First-principles data

| compound | symmetry | system | functional | remark | conduction-band effective mass [m_0] | experiment |
|---|---|---|---|---|---|---|
| KHgN3O6 | R3, rhombohedral | - | PBEsol+U | - | 0.44 | - |
| GaVO4 | P1, triclinic | - | PBEsol | doubtful | 5.67 | - |
| BaSrAg2P2 | P-3m1, trigonal | - | MS2 | doubtful: the gap is so narrow that the bands may be inverted | 0.99 | - |
| Bi2GeO5 | Cmc2_1, orthorhombic | biaxially strained by +2% in the (100) plane | PBEsol | - | 0.44 | - |
| Cs2Hg2Br2I3Cl | Pm, monoclinic | uniaxial strain ε = +0.8% along [001] | SOGGA | doubtful: the result may have an error that comes from the set-up or the analysis | 0.50 | - |
| LiScPb2O6 | R3, rhombohedral | - | PBEsol | - | 0.41 | - |
| Nb2SbO7F | Cmmm, orthorhombic | - | r2SCAN | - | 0.35 | - |
| CaAsP | Pna21 | - | PBEsol | - | 0.80 | - |
| BeS | P-3m1, trigonal | - | HSE06+D3 | - | 0.53 | - |
| BaSrCdP2 | Cmc2_1, orthorhombic | - | r2SCAN | doubtful | 0.22 | - |
| cristobalite-type PNO | I2_12_12_1, orthorhombic | - | r2SCAN-L | doubtful | 0.77 | - |
| C28H12F4N4O2S2 | P-1, triclinic | pressurized to 2 GPa | HSE06+D3(BJ) | doubtful | 1.38 | - |
| CClN | I4mm, tetragonal | pressurized to 4.5 GPa | r2SCAN | - | 1.08 | - |
| C7H8Cl2O4 | C2, monoclinic | pressurized to 2 GPa | HSE06+D3 | - | 4.20 | - |
| Li2CuSbS4 | Pc, monoclinic | - | r2SCAN | - | 0.43 | - |
| Cs2InCl5 | P4/mmm, tetragonal | uniaxial strain ε = +0.5% along [100] | LDA | doubtful: the pseudopotential, basis or grid may have caused an error | 1.03 | - |
| C4Cl4S3 | P-1, triclinic | pressurized to 1.5 GPa | rVV10 | - | 1.58 | - |
| SrBi2O6 | P-31m, trigonal | pressurized to 7.5 GPa | MS-PBEl | - | 0.40 | - |
| Sr2ZrPbO6 | C2/m, monoclinic | - | r2SCAN | - | 0.39 | - |
| 6H-SiC | P63mc | +3.6% shear strain between [11-20] and [1-100] | GFN1-xTB (tight binding) | - | 0.61 | unstrained SiC (6H, P63mc): electron mass 0.69 m_e |
| CsScS2 | P6_3/mmc, hexagonal | - | r2SCAN+SOC | - | 0.58 | - |
| Mg2SnO4 | C2/m | +1.5% uniaxial strain along [100], other dimensions held | r2SCAN | - | 0.32 | - |
| K3CuS2 | I4_1/amd, tetragonal | - | r2SCAN | - | 0.44 | - |
| RbAgF6 | R-3m, rhombohedral | - | rSCAN | doubtful | 3.57 | - |
| LaNa2BiS4 | P2/m, monoclinic | - | r2SCAN | doubtful | 0.41 | - |
| RbAlSe2O8 | P-3m1 | - | HSE06 | - | 0.48 | - |
| Be2Zn3SSe4 | I-4m2, tetragonal | - | LDA | - | 0.16 | - |
| ordered HfS0.5Se1.5 | P3m1, trigonal | - | rev-vdW-DF2 | - | 0.45 | - |
| BaPbHf2O6 | Pmm2, orthorhombic | shear strain of +4.5% between the [001] and [010] directions | vdW-DF-cx | - | 0.93 | - |
| Ag3ZrF7 | R3m, rhombohedral | - | HSE06 | - | 0.63 | - |
| C2H6Hg | P2_1/c, monoclinic | - | rev-vdW-DF2 | - | 0.87 | - |
| Sn3Pb3Se2Te4 | Cm, monoclinic | - | rev-vdW-DF2 | doubtful: the gap is so narrow that the bands may be inverted | 0.11 | - |